Calculated properties

| compound | symmetry | functional | centre-to-centre layer separation in the crystal [Å] | minimum interlayer atom–atom distance [Å] |
|---|---|---|---|---|
| PdBa6P | C2/m, #12 | r²SCAN+rVV10 | 6.95 | 4.79 |
| Ag2As2Se5 | C2/m, #12 | r²SCAN+rVV10 | 9.37 | 3.66 |
| Sr6NiRh | C2/m | r²SCAN+rVV10 | 6.36 | 4.34 |
| AuSrBa | C2/m, #12 | r²SCAN+rVV10 | 7.37 | 4.64 |
| HgTe | Pnma, #62 | r²SCAN+rVV10 | 4.60 | 3.46 |
| Na2B2O4(OH)4·6H2O | P-1, #2 | r²SCAN+rVV10 | 5.32 | 1.73 |
| USe2O7 | P-1, #2 | r²SCAN+rVV10 | 5.32 | 2.90 |
| IrRh2Ba8 | C2/m, #12 | r²SCAN+rVV10 | 7.47 | 4.34 |
| GaSF | P3m1, #156 | r²SCAN+rVV10 | 5.00 | 3.13 |
| Ho2Te5 | Cmcm, #63 | r²SCAN+rVV10 | 21.59 | 4.29 |
| GePS | Pnna, #52 | r²SCAN+rVV10 | 5.69 | 3.53 |
| BiSn2Au | Cmcm, #63 | r²SCAN+rVV10 | 14.25 | 3.50 |
| LiSO3Cl | C2/m, #12 | r²SCAN+rVV10 | 5.83 | 3.32 |
| BaC2S2O6F6 | C2/c, #15 | r²SCAN+rVV10 | 10.22 | 2.83 |
| La2N | P-3m1, #164 | r²SCAN+rVV10 | 6.57 | 4.27 |
| C32H28N4NiO8 | P-1, #2 | r²SCAN+rVV10 | 3.12 | 1.88 |